Simulation summary

According to PBEsol + defect scattering theory, a defect pair of a vacant Ru site and the N interstitial (Va_Ru–Nᵢ) in AlRu (Pm3̄m) (remark: not checked against measurements) has a specific residual resistivity (dilute limit) of 10.1 μΩ cm per at.%.
At the RPBE + defect scattering theory level, the O interstitial (Oᵢ) in PtSi (Pnma) (remark: not checked against measurements; the crystal distorts easily, so it may depend on the cell; may depend on the cell's size; another form has nearly the same energy) shows a direction-averaged residual resistivity per atomic percent in the dilute limit of 40.6 μΩ cm per at.%.
At the r2SCAN + defect scattering theory level, a defect pair of a vacant Al site and the N interstitial (Va_Al–Nᵢ) in Al₃Ni (Pnma) (vacant Al 4c position) (remark: not checked against measurements; a host atom left its site as it relaxed) shows a direction-averaged residual resistivity per atomic percent in the dilute limit of 47.3 μΩ cm per at.%, a Δρ_0,a/c in the dilute limit of 51.3 μΩ cm per at.%, a dilute-limit defect resistivity per at.% for current along b of 35.7 μΩ cm per at.% and a c-axis residual resistivity per atomic percent in the dilute limit of 54.8 μΩ cm per at.%.
At the RPBE + defect scattering theory level, interstitial N next to a vacancy of Al in Al6Re (Cmcm) (vacancy on the 8e Al site, in a hole beside the vacant site) (remark: not checked against measurements; only the initial slope, as a whole at.% may add far less; another form may be the real one) shows a direction-averaged residual resistivity per atomic percent in the dilute limit of 94.2 μΩ cm per at.%.
At the RPBE + defect scattering theory level, a defect pair of a vacant Ca site and the O interstitial (Va_Ca–Oᵢ) in CaSi₂ (R3̄m) (in a hole beside the vacant site) (remark: not checked against measurements; probably only metastable against splitting into two defects) shows a direction-averaged residual resistivity per atomic percent in the dilute limit of 64.1 μΩ cm per at.%.
At the RPBE + defect scattering theory level, P on Si's site near Si on Ni's site in Ni₂Si (Pnma) (replacing one 4c Ni atom whose nearest neighbor is Si at 2.29 Å) (remark: not checked against measurements; another form has nearly the same energy) shows a direction-averaged residual resistivity per atomic percent in the dilute limit of 25.8 μΩ cm per at.%.
At the LAK + defect scattering theory level, a defect pair of a vacant Al site and the O interstitial (Va_Al–Oᵢ) in Al₃Ir (P6₃/mmc) (Al(2b) vacancy) (remark: not checked against measurements; the lattice has imaginary phonons in one or more functionals; may not be converged with the cell's size; less reliable, as a host atom has left its site; may depend on the cell's size) shows a direction-averaged residual resistivity per atomic percent in the dilute limit of 40.0 μΩ cm per at.%.
According to r2SCAN + defect scattering theory, an added Ni atom in CoSi₂ (Fm3̄m) (Co-site kick-out, with the displaced Co kept in the cell) (remark: not checked against measurements; less reliable, as a host atom has left its site) has a specific residual resistivity (dilute limit) of 6.99 μΩ cm per at.%.